DFT results

We ran PBE0 on In2Ga3AlAs6 in P3m1 (+1% biaxial strain in the (0001) plane) and found that its theoretical minimum direct band gap is 1.431 eV.
We ran LDA (VWN) on orthorhombic zirconium nitride bromide in Pmmn (in the unit cell of ZrNI) and found that its theoretical minimum direct band gap is 1.678 eV.